Simulation summary

As measured, LuBO3 (phase not stated) has a density of 6.9 g/cm³. Within PBE0, calcite-type lutetium orthoborate is found to have a computed E_g (direct) of 8.01 eV, a crystallographic density D_x of 6.83 g/cm³ and an energy above the lowest-energy combination of other phases of 18 meV/atom.

Within DFT-HSE06, SrYb₃O₄ (space group Pm3̄m, #221) is found to have a computed E_g (direct) of 1.04 eV.

SrCa₂P₂ (space group P3̄m1, #164) was studied in HSEsol, where its computed E_g (direct) equals 2.67 eV, its crystallographic density D_x equals 2.74 g/cm³ and its energy above the lowest-energy combination of other phases equals -34 meV/atom.

Within DFT-HSE06, Na₃HfF₇ (space group Cm, #8) is found to have a computed E_g (direct) of 8.54 eV, a crystallographic density D_x of 4.10 g/cm³ and an energy above the lowest-energy combination of other phases of 11 meV/atom.

struvite-type RbMgPO₄·6H₂O was studied in r²SCAN+rVV10, where its computed E_g (direct) equals 5.47 eV.

Mg₂H(BH₄)₃ (space group Cc, #9) was studied in DFT-r2SCAN, where its computed E_g (direct) equals 6.68 eV.

RaCa₂Bi₂ (space group Cmc2₁, #36) was studied in DFT-HSE06, where its computed E_g (direct) equals 1.12 eV.

Within r²SCAN+U+rVV10, vanadium oxide dichloride (space group Imm2, #44) is found to have a computed E_g (direct) of 2.25 eV.

Ba₂Mg(CO₃)₂(C₂O₄) (space group P1̄, #2) was studied in PBE0, where its computed E_g (direct) equals 5.75 eV and its crystallographic density D_x equals 3.82 g/cm³.

PbBiSe₂F (space group Pnma, #62) was studied in DFT-HSE06, where its computed E_g (direct) equals 1.86 eV.

Experiment gives CaLa2S4 (Th3P4 type, I-43d) a band gap of 2.7 eV (powder). Within DFT-HSE06, calcium lanthanum sulphide (space group Pbam, #55) is found to have a computed E_g (direct) of 2.20 eV.

Within DFT-r2SCAN, Cu₂Cr₂O₇Cl₂ (space group C2, #5) is found to have a computed E_g (direct) of 0.95 eV.

Within DFT-HSE06, AuThN (space group I4₁/amd, #141) is found to have a computed E_g (direct) of 0.63 eV.

Within DFT-HSE06, Sr3AsF3 (space group Pm-3m) is found to have a computed E_g (direct) of 2.52 eV.

Within r²SCAN+rVV10, BOF (space group Pca21) (no spin) is found to have a computed E_g (direct) of 9.94 eV.

Measurements on LuRhO3 (Pnma) find a band gap of 2.2 eV (perovskite, approximate). Within DFT-HSE06, LuRhO₃ perovskite is found to have a computed E_g (direct) of 2.83 eV.

NiMnO₂ (space group R3̄m, #166) was studied in r²SCAN+rVV10, where its computed E_g (direct) equals 2.08 eV.

Within DFT-r2SCAN, potassium monosilicide (space group P4̄3n, #218) is found to have a computed E_g (direct) of 1.60 eV.

Within DFT-HSE06, Hf₂NbO₆Br (space group Cmcm, #63) is found to have a computed E_g (direct) of 1.92 eV.

BaNiO₂ (space group P2₁2₁2₁, #19) was studied in r²SCAN+U, where its computed E_g (direct) equals 2.70 eV.

Within DFT-HSE06, Cs₂NiI₆ (space group Fm3̄m, #225) is found to have a computed E_g (direct) of 0.30 eV.

Within r²SCAN+U, Pb2NiTeO6 (space group R-3) is found to have a computed E_g (direct) of 2.62 eV.

Within DFT-HSE06, CsKTl₂S₄ (space group I422, #97) is found to have a computed E_g (direct) of 2.36 eV.

Within DFT-r2SCAN, tetragonal Ba₂YCu₃O₆ is found to have a computed E_g (direct) of 0.56 eV.